Computed values

DFT (r2SCAN) predicts that LiNbO3 (R-3c) (lattice fixed to that of LiUO3) has a Hill-averaged shear modulus GH of 76.11 GPa, a Hill-averaged Young's modulus of 155.9 GPa, an elastic tensor component C11 of 120.8 GPa, an elastic tensor component C12 of -10.39 GPa and an elastic tensor component C13 of 24.99 GPa. Experiment gives unstrained LiNbO3 (R3c) a shear modulus of 68 GPa and a Young's modulus of 170 GPa.
PET-OMat-S (machine-learned potential) predicts that Cu3AsSSe3 (Cm) has a Hill-averaged shear modulus GH of 24.24 GPa, a Hill-averaged Young's modulus of 64.81 GPa, a Poisson's ratio (Voigt–Reuss–Hill average) of 0.337, a polycrystalline longitudinal sound velocity of 4.336 km s⁻¹, a transverse acoustic velocity vT in polycrystalline form of 2.150 km s⁻¹ and a Debye temperature ΘD from the average sound velocity of 259.8 K.
PET-OMAD-S (machine-learned potential) predicts that HfScCu2Si2 (P21/m) has a Hill-averaged shear modulus GH of 65.17 GPa, a Hill-averaged Young's modulus of 167.2 GPa, a Poisson's ratio (Voigt–Reuss–Hill average) of 0.283, a polycrystalline longitudinal sound velocity of 5.355 km s⁻¹, a transverse acoustic velocity vT in polycrystalline form of 2.947 km s⁻¹ and a Debye temperature ΘD from the average sound velocity of 396.5 K.
PET-OMat-S (machine-learned potential) predicts that MnRhCoGe (F-43m) has a Hill-averaged shear modulus GH of 65.52 GPa, a Hill-averaged Young's modulus of 175.3 GPa, an elastic tensor component C11 of 231.6 GPa, an elastic tensor component C12 of 155.1 GPa, an elastic tensor component C44 of 93.93 GPa and a Poisson's ratio (Voigt–Reuss–Hill average) of 0.338.
PET-OMAD-S (machine-learned potential) predicts that Sc2ZnSnN4 (Pm) has a Hill-averaged shear modulus GH of 46.93 GPa, a Hill-averaged Young's modulus of 126.4 GPa, a Poisson's ratio (Voigt–Reuss–Hill average) of 0.347, a polycrystalline longitudinal sound velocity of 6.345 km s⁻¹, a transverse acoustic velocity vT in polycrystalline form of 3.072 km s⁻¹ and a Debye temperature ΘD from the average sound velocity of 428.8 K.
MACE-MPA-0 (machine-learned potential) predicts that LuCuO2 (P63/mmc) has a Hill-averaged shear modulus GH of 41.82 GPa, a Hill-averaged Young's modulus of 113.0 GPa, an elastic tensor component C11 of 197.8 GPa, an elastic tensor component C12 of 69.49 GPa, an elastic tensor component C13 of 86.58 GPa and an elastic tensor component C33 of 281.2 GPa.
PET-OMat-S (machine-learned potential) predicts that NbCu2 (Immm) (remark: doubtful: it relaxed to a cell whose proportions differ from the given one's by over 8%) has a Hill-averaged shear modulus GH of 44.72 GPa, a Hill-averaged Young's modulus of 122.7 GPa, a Poisson's ratio (Voigt–Reuss–Hill average) of 0.372, a polycrystalline longitudinal sound velocity of 5.032 km s⁻¹, a transverse acoustic velocity vT in polycrystalline form of 2.269 km s⁻¹ and a Debye temperature ΘD from the average sound velocity of 315.9 K.
PET-OMat-S (machine-learned potential) gives PdPt6Ni5 (Immm) a Hill-averaged shear modulus GH of 76.72 GPa, a Hill-averaged Young's modulus of 205.2 GPa, a Poisson's ratio (Voigt–Reuss–Hill average) of 0.337, a polycrystalline longitudinal sound velocity of 4.437 km s⁻¹, a transverse acoustic velocity vT in polycrystalline form of 2.198 km s⁻¹ and a Debye temperature ΘD from the average sound velocity of 307.1 K.